Simulation summary

Mg-doped (10^17.2 cm⁻³) cubic GaN alloyed with 20% cubic AlN, grown at 950 °C under 10^0 bar of hydrogen with an anion share of 1 and then annealed at 800 °C was studied in VASP (PBEsol with hybrid band edges) (remark: hydrogen from H2 or its compound with the anion, whichever gives it the lower chemical potential), where its acceptor level above the valence band maximum equals 0.190 eV. The (102) surface of famatinite (Cu3SbS4) was studied in r2SCAN meta-GGA, where its workfunction equals 5.4 eV. Within r2SCAN+rVV10, the (001) surface of LiGaI2 in P21/m is found to have a surface energy γ of 0.1 J m-2. Within the study of doping limits (r2SCAN+rVV10, against HSE06's band edges), monoclinic Se7 Sn4 Sr3 in C2 is found to have a p-type pinning energy relative to the VBM of -0.49 eV and an n-type doping limit below the conduction band minimum of 0.55 eV. Within r2SCAN meta-GGA, orthorhombic Hf1 O3 Pb1 in Ima2 is found to have a magnetization M of 0.0 μB/atom. rhombohedral Au1 F6 K1 in R-3m was studied in HSE06 hybrid DFT, where its computed minimum vertical gap between the valence and conduction bands equals 4.39 eV. orthorhombic Be1 Cu1 Se2 Tl1 in Pmc21 was studied in r2SCAN+rVV10, where its ΔEf equals -0.4 eV/atom. orthorhombic Ga1 La1 Sr1 in Cmcm was studied in r2SCAN+rVV10, where its highest magnetic moment on any atom equals 0.17 Bohr magnetons, its μ0M equals 0.09 T and its absolute DOS spin polarization at EF equals 43 %.